crystal & space group & functional & result \\
\hline
Zn3PCl3 & Pm, monoclinic & r2SCAN+rVV10 & electrons per atom (filled shells, Zn 3d) 10; band centre from the valence band top (filled shells, Zn 3d) -6.81 eV; electrons per atom (filled shells, P 3p) 4.7; band centre from the valence band top (filled shells, P 3p) -2.13 eV; electrons per atom (filled shells, Cl 3p) 5.7; band centre from the valence band top (filled shells, Cl 3p) -4.06 eV \\
antiperovskite Y3SnC & - & DFT-r2SCAN & absorption of a small sphere in water (400 to 700 nm) 15 μm²/μm³; absorption of a small sphere in water (700 to 1350 nm) 4.7 μm²/μm³ \\
SnTe2 & I4/mmm, tetragonal & r2SCAN+rVV10 & field gradient Vzz (Sn) -2.53 ×10²¹ V/m²; field gradient's asymmetry (Sn) 0.00 \\
MgRhGe & Pnma, orthorhombic & DFT-r2SCAN & formation energy -0.6 eV per atom \\
C9H6CoN6O2 & C2/m, monoclinic & r2SCAN+rVV10 & electrons per atom (filled shells, N 2p) 3.1; band centre from the valence band top (filled shells, N 2p) -5.83 eV; electrons per atom (filled shells, H 1s) 0.7; band centre from the valence band top (filled shells, H 1s) -7.65 eV \\
LiUGeO5 & C2/c, monoclinic & r2SCAN+U & nearest neighbours (Ge–O) 1.75 Å; nearest neighbours (Li–O) 1.96 Å; nearest neighbours (U–O) 2.11 Å \\
Sr3H5Cl & Cmcm, orthorhombic & r2SCAN shifted to the HSE06 gap & refractive index at 589 nm (along a) 1.92; refractive index at 589 nm (along b) 1.92; refractive index at 589 nm (along c) 1.93 \\
Ba2PdAu7 & P-4m2, tetragonal & DFT-r2SCAN & states at Fermi level with spin-orbit coupling 0.20 per eV per atom \\
Y2Ni4ZnGe3 & P-4m2, tetragonal & DFT-r2SCAN & states at the Fermi level per eV per atom of its element (Y 4d) 0.65; states at the Fermi level per eV per atom of its element (Ni 3d) 0.63; states at the Fermi level per eV per atom of its element (Zn 3d) 0.015; states at the Fermi level per eV per atom of its element (Ge 4s) 0.024; states at the Fermi level per eV per atom of its element (Ge 4p) 0.37 \\
LaMnFeGe2 & I-4m2 & DFT-r2SCAN & states at the Fermi level per eV per atom of its element (La 5d) 0.23; states at the Fermi level per eV per atom of its element (La 4f) 0.034; states at the Fermi level per eV per atom of its element (Mn 3d) 0.18; states at the Fermi level per eV per atom of its element (Fe 3d) 0.32; states at the Fermi level per eV per atom of its element (Ge 4s) 0.007; states at the Fermi level per eV per atom of its element (Ge 4p) 0.085 \\
double perovskite Ca2GaTaO6 & - & r2SCAN shifted to the HSE06 gap & refractive index at long wavelengths 1.99; electronic permittivity 3.96; refractive index at 589 nm 2.03; birefringence at long wavelengths 0.013; birefringence at 589 nm 0.013; Abbe number 40 \\
RbCO3 & C2/c, monoclinic & DFT-HSE06 & calculated band gap 6.8 eV \\